Simulation summary

Task: estimate the harmonic transition-state theory on rev-vdW-DF2 result for the reaction Ru(EtCp)2* → Ru(EtCp)* + (EtCp)* on Al/Ru-terminated RuAl(110) (remark: this method missed its lab check on barriers; the saddle is mainly another motion than the bond's breaking).
Answer: log10 k_f(200 °C) in s⁻¹ -6.2, log10 k_f(300 °C) in s⁻¹ -2.8, log10 k_f(400 °C) in s⁻¹ -0.4, log10(k_rev/s⁻¹) at 300 °C, per site at unit coverages -19.0 and log10 of the reaction probability per incident gas molecule at 300 °C -9.2

Q: What does optB86b-vdW give for a bilayer of HfSSe (S-Hf-Se from the bottom) on HfSe2 sliding from AbC AbC to AbC BcA stacking (sites lettered from the bottom, anions in capitals, strained to a common lattice) (remark: not checked against measurements)?
A: The in-plane lattice parameter a is 3.698 Å, the change in the electrostatic potential rise from the vacuum below to the vacuum above is -56.4 mV and the switchable P_2D (half the absolute change in vertical dipole per area) is 0.250 pC/m.

Task: estimate the LAK on r²SCAN geometries result for an O atom (bonded to 3 In and 1 Zn; 3.08 Å from the defect) at interstitial H (charge -1; as a hydroxyl; nearest metals Zn at 2.3 Å, In at 2.5 Å, Zn at 2.5 Å, Zn at 2.7 Å and In at 3.0 Å) in amorphous In-Zn oxide (In:Zn = 1:1) (remark: such values missed their lab check; a learned potential made the glass; it may ionize in a larger cell; metals trap two of the electrons, and in HSE06 such forms are almost never as stable as charge +1; includes a lasting rearrangement of the glass).
Answer: ¹⁷O quadrupolar coupling constant C_Q 1.22 MHz

Q: What does r²SCAN ΔSCF give for a nearest-neighbor Si_{Hf}–Sc_{Hf} pair in ordered Hf0.5Zr0.5O2 (Pc) (polar orthorhombic phase, Hf and Zr in alternate (001) planes, charge -1, atom: Sc with 6 O at 2.06 to 2.23 Å, part of the defect) (remark: such values missed their lab check, which had only other elements)?
A: The ΔE_B(Sc 2p) relative to Sc_Hf (q = -1) is -0.13 eV, the Sc 2p BE shift due to initial-state effects, relative to the Sc-on-Hf defect at q = -1 is -0.17 eV and the core-hole screening contribution to the Sc 2p binding-energy shift with respect to substitutional Sc_Hf with charge -1 is 0.04 eV.

Q: What does r²SCAN+rVV10 give for a neutral Cd atom on In's site in clean InAs (110) facet (slab model with a 1.57 nm² lateral cell)?
A: The net Bader charge on the Cd atom in the outermost atomic layer is 0.50 e, the net Bader charge on the Cd atom in the second atomic layer is 0.52 e, the Bader charge of Cd in the second subsurface layer is 0.54 e, the QTAIM charge of the Cd atom in the fourth atomic layer is 0.56 e and the sixth-layer Cd Bader charge is 0.56 e.

Task: estimate the DD-RSH-CAM result for Sr_{In} in wurtzite InN (P63mc) (remark: an unsure finite-size correction; a charge may not be stable; this method missed its lab check).
Answer: (0/1-) thermodynamic transition level above the valence band edge 0.63 eV and (0/1-) thermodynamic transition level below the conduction band edge 0.05 eV

Q: What does optB88-vdW//rev-vdW-DF2 give for the SiH(a) → H(a) + Si(a) dissociation step on the Rh(100) facet (remark: the same calculation in rev-vdW-DF2 missed its lab check; the saddle is mainly another motion than the bond's breaking)?
A: The energy barrier for the surface reaction from the adsorbed initial state is 0.57 eV.

Q: What does r²SCAN+rVV10 give for a gain peak (mostly the Ge-H stretch of GeH2 bonded to C and Si) in the infrared difference spectrum (after less before, reacting groups only, field normal to the surface, 20 cm-1 line width) of the step GeH3CH3(g) → GeH2CH3* + H* (at the two atoms of one dimer (bare Si and bare Si)) on clean Si(001)-2×1 (2.4 nm² cell) (remark: not checked against measurements; the product may have lower forms)?
A: The increase in infrared intensity per cell (equivalent single line of the same height) is 32 km/mol.

Task: estimate the HSE06 ΔSCF result for a C atom (bonded to 1 O at 1.46 Å and 3 Si at 1.82 to 1.93 Å; 2.6 Å from the defect's centre; 0.8 Å into the 4H-SiC from the interface) at N on C's site with added H (charge +2; 0.5 Å into the 4H-SiC from the interface) in a stack of SiO2 on 4H-SiC(11-20) (remark: atoms' shifts narrowly missed their lab check; one small model of the interface).
Answer: C 1s core-level shift relative to the mean binding energy inside defect-free 4H-SiC 2.80 eV

Task: estimate the r²SCAN+rVV10 result for a bilayer of GaSe-type Ga2SSe (S-Ga-Ga-Se from the bottom) on ZrS2 with its upper layer shifted 1/6 of the cell's long diagonal from AbC CaaC stacking (site letters ordered from the bottom, upper-case letters for anions, strained to a shared in-plane lattice, AbC AbbA configuration at 1/3) (remark: not checked against measurements).
Answer: energy relative to AbC AbbA stacking 46.86 meV per unit cell, van der Waals gap (distance between facing atomic planes) 3.420 Å and dipole potential step (upper vacuum relative to lower vacuum) 315.0 mV

Q: What does r²SCAN+rVV10 give for a shorted capacitor of polar (Pca21) Hf0.5Zr0.5O2 (111) between Pt(111) electrodes (6 cation planes thick, ordered alloy, fcc Pt strained to fit the film, abrupt single-domain model, polarization counted from cubic fluorite, with La in place of all the outermost cations and 1/2 O removed for each outermost cation at its top interface) (remark: not checked against measurements; an electrode reconstructed; such voltages were far off in lab checks, mostly with the wrong sign)?
A: The built-in potential difference at zero D field (electron SBH, top minus bottom) is 0.86 V.

Task: estimate the rev-vdW-DF2 result for the band of the Si-O stretch of O bonded to Mg and Si (one mode per cell) at the reacting site after the step Mg-O-H* + HfCl4 → Mg-O-HfCl3* + HCl (earlier: MgCp2 binds at O-H and loses Cp as CpH, then H2O replaces the grafted group's Cp with OH, releasing CpH) on hydroxylated α-cristobalite SiO2(101) (single silanols, 4.9 OH/nm²) (computational cell 1.6 nm² in area) (remark: the product may have lower forms).
Answer: average length of the stretching bonds 1.582 Å

Q: What does ωB97X-D3(BJ) give for the ligand redistribution MoO2Br2(g) + SiCl(CH3)3(g) → MoO2BrCl(g) + SiBr(CH3)3(g)?
A: The activation entropy at 298 K and 1 bar relative to the separated reactants on the singlet surface is -179.3 J/(mol K) and the ZPE correction to the singlet barrier height measured from the isolated reactants is 3.2 kJ mol⁻¹.

Task: estimate the r²SCAN ΔSCF on r²SCAN+rVV10 geometries result for an I atom (bonded to 3 W of the surface; one of 4 alike) of reacted SiI4 (split into Si (on W) and 4 × I (on W)) on clean W(110) surface (adsorbed at an areal density of 0.88/nm²) (remark: not checked against measurements; other products may be lower).
Answer: I 3d5/2 BE shift (after adding the work function of the surface without adsorbates, reference: I attached to Si in SiI4 vapor) -1.50 eV, I 3d5/2 BE shift, initial-state part (adsorbate-free surface WF added, reference: I bonded to Si in gas-phase SiI4) 1.18 eV and electronic relaxation part of the work-function-corrected iodine 3d5/2 XPS shift vs. I attached to Si in SiI4 vapour (Φ of the adsorbate-free surface added) -2.68 eV

Q: What does HSE06 on r²SCAN geometries give for an O atom (bonded to 2 In and 1 Zn at 1.98 to 2.06 Å) in amorphous InGaZnO_x (In/Ga/Zn molar ratio 5/1/6) (quenched sample no. 5, free of defects) (remark: such values missed their lab check; a learned potential made the glass)?
A: The ¹⁷O quadrupolar coupling constant C_Q is 4.55 MHz.

Q: What does ωB97M-V/SMD//B3LYP-D4 give for the aqueous cleavage of the Si-Si bond of SiH(OSiH3)2-SiH3 (a cluster model of silicon's native oxide) by water (helped by NH3) (3 further explicit waters, etchant at 1 mol/L, associative path) (remark: this method missed its lab check)?
A: The electronic energy of the product complex relative to the isolated reactants is -161.1 kJ mol⁻¹.

Task: estimate the harmonic transition-state theory on r²SCAN+rVV10//rev-vdW-DF2 result for the formation of CH2CH2I* and H* from CH3CH2I* on the Ru(0001) slab with Cp preadsorbed at a surface density of 1.9 nm⁻² (slab area 1.59 × 10⁻¹⁴ cm² per cell) (remark: the same calculation in rev-vdW-DF2 missed its lab check on clean surfaces' barriers; the saddle is mainly another motion than the bond's breaking; may be too fast, as any rise to the separated fragments isn't counted; a reactant or product has no intact minimum; further bonds break past the saddle).
Answer: log10 k_f(200 °C) in s⁻¹ 12.1, log10 k_f(300 °C) in s⁻¹ 12.3 and log10 k_f(400 °C) in s⁻¹ 12.4

Task: estimate the r²SCAN+rVV10 result for the reaction CH3* + H* → CH2* + H2(g) (elimination from an adsorbed fragment; the group's H leaves with the other site's H) at two bonded surface atoms (Si-CH3 and C-H) on otherwise H-passivated 4H-SiC (11-20) surface (simulation box cross-sectional area: 1.07 nm2).
Answer: out-of-plane dipole moment change per cell from the starting surface to the transition state (outward positive) -0.03 e Å

Q: What does r²SCAN give for Fe solute atom at the [001] symmetric tilt Σ5 (210) grain boundary in face-centred cubic Cu (solute at the most compressed Cu site of the GB, 1 atom per 0.86 nm²) (remark: this method missed its lab check)?
A: The ΔE_seg (bulk Cu substitutional reference, negative = exothermic segregation) is 0.00 eV.

Q: What does HSE06 ΔSCF on r²SCAN+rVV10 geometries give for a surface Hf atom (bonded to 6 O, and to O of the adsorbate; 1.6 Å below the adsorbate-free surface's top heavy atom) beside the adsorbed product of the step O-GaEt2* + H2O → O-GaEt(OH)* + C2H6 (earlier: GaEt3 binds at O-H and loses Et as C2H6) on hydroxylated monoclinic HfO2(-111), with 2.3 terminal OH and 2.3 bridging OH per nm² (coverage 0.76 per nm²) (remark: its lab check passed, but had no case like this; the product may have lower forms; less sure for a transition metal in a compound)?
A: The ΔBE(Hf 4f7/2) vs. the substrate peak is 0.16 eV.

Q: What does r²SCAN give for Sb migration by the interstitial mechanism in NiSi (Pnma) (axes b < a < c) (remark: not checked against measurements)?
A: The migration barrier E_m (∥ [010]) is 1.94 eV, the barrier to long-range 3D migration is 2.42 eV and the formation energy of the highest transition state for Sb migration, referenced to bulk Sb is 6.75 eV.

Q: What does r²SCAN give for RuSi (Pm-3m) (under a constant hydrostatic pressure of 4 GPa, in shear on (110) along [001], other stresses relaxed, stress and strain counted from the hydrostatic state) (remark: past the first instability in r2SCAN)?
A: The normal strain ε_n across the shear plane at γ = 35% is 9.8 %.

Q: What does RPBE give for Al replacing Mo at the coincidence interface between tetragonal MoSi2 (110) and body-centred cubic Ta (110) (1.06 nm² of interface per solute atom, supercell with 3:7 surface cells, rotation angle 24.7°, in-plane strains in Ta of 1.4% and -3.1%) (remark: the same calculation in r2SCAN missed its lab check; an idealized interface, with no sites tried inside the Ta; the conductor would break within itself first)?
A: The Rice-Wang change in cleavage work per impurity atom (negative when embrittling), impurity left on the Ta side of the cleaved interface is -0.35 eV.

Task: estimate the r²SCAN+rVV10 result for the reaction Sr-O + NH3 → Sr-NH2 + H-O of one molecule with one Sr-O bond in amorphous phase of SrTiO3 (at one 2.5 Å bond picked as typical, with the attacked Sr bonded to 8 O, and the leaving O to 1 Ti and 4 Sr at angles of 87°, 95°, 104° and 105° to the bond) (remark: a learned potential made the glass).
Answer: calculated E_g(Γ) before the molecule arrives 3.64 eV and calculated Γ-point band gap of the supercell in the pre-reaction complex 3.62 eV

Q: What does r²SCAN+rVV10 give for the reaction GaH(g) + H* → GaH2* (insertion in a surface bond) at a surface N atom on H-passivated AlN(000-1) (H-covered to 0.75 monolayer, 1.00 nm² periodic surface cell)?
A: The TS distance between the Ga and N atoms that become bonded is 3.07 Å, the TS distance between the Ga and H atoms that become bonded is 1.72 Å, the TS bond length of the N–H bond that is cleaved is 1.61 Å and the lower bound on the magnitude of the imaginary frequency at the transition state is 985 cm-1.

Q: What does r²SCAN give for a Zn atom (bonded to 4 O; 3.47 Å from the defect) at interstitial H (charge +1; as a hydroxyl; nearest metals Ga at 2.4 Å, Zn at 2.4 Å, Zn at 2.7 Å, In at 3.0 Å and In at 3.2 Å) in amorphous In-Ga-Zn oxide (In:Ga:Zn = 3:1:1) (remark: such values missed their lab check; a learned potential made the glass)?
A: The ⁶⁷Zn quadrupole coupling constant (C_Q) is 14.1 MHz and the electric field gradient asymmetry parameter is 0.55.

Task: estimate the r²SCAN+rVV10 on r²SCAN geometries result for cleavage along the (11-20) plane of Sc (P63/mmc) (cut across the 1.67 Å interlayer gap) (remark: not checked against measurements).
Answer: relaxed work of separation W_sep in the 1×1 surface cell (both surfaces combined) 2.95 J m⁻², ideal work of separation W_sep to create two unrelaxed surfaces 3.04 J m⁻² and maximum traction under rigid separation (estimated at the r2SCAN peak-traction opening) 12.6 GPa

Task: estimate the r²SCAN-D4//ωB97X-D3(BJ) result for the gas-phase protolysis TiCpCl3 + HCl → TiCl4 + CpH (remark: the same calculation in ωB97M-V missed its lab check on activation energies).
Answer: singlet TS enthalpy relative to isolated reactants (T = 298 K) 113.6 kJ mol⁻¹

Task: estimate the PBEsol result for Pt_{i} in alpha-Al2O3 (minimum-energy geometry along the jump path) (remark: depends on the cell's size; a rival form or path lies close; not checked against measurements).
Answer: relaxation volume in charge state 0 23.6 Å3

Task: estimate the ωB97M-V//ωB97X-D3(BJ) result for the gas-phase dissociative ionization e⁻ + SbMe2(NiPr2) → SbMe2⁺ + NiPr2 + 2 e⁻ (remark: not checked against measurements).
Answer: thermodynamic threshold energy at 0 K 9.67 eV

Task: estimate the TASK result for interstitial oxygen near the interface between amorphous HfO2 and the underlying amorphous InGaZnO4 (1.1 Å into the amorphous InGaZnO4 layer from interface #1, charge-+2 geometry bonded to 1 Hf + 1 O + 1 Zn, charge--2 geometry bonded to 2 In + 1 Zn) (remark: one site in one model; a metastable level in HSE06; the glass itself may hold the carrier; includes a wider rearrangement of the stack; the defect moves or rebonds away from this site; not converged with the cell's size; the same calculation in HSE06 missed its lab check).
Answer: (+2/+1) charge transition level above the VBM of amorphous InGaZnO4 0.22 eV, (+2/0) charge transition level above the VBM of amorphous InGaZnO4 0.13 eV and (0/-1) charge transition level above the VBM of amorphous InGaZnO4 0.57 eV

Task: estimate the r²SCAN result for a freestanding 1.15-nm-diameter nanowire oriented along the [100] direction of OsSi (Pm-3m) (24 atoms per unit cell, composition Os12Si12) (remark: magnetic here, unlike the bulk, perhaps spuriously; another spin state competes; another spin state is nearly tied, and may conduct very differently).
Answer: maximum atomic magnetic moment 0.07 μB, minimum atomic magnetic moment m_min (negative when opposite to the largest moment) -0.04 μB and summed site magnetic moments Σm_i per 24-atom cell 0.12 μB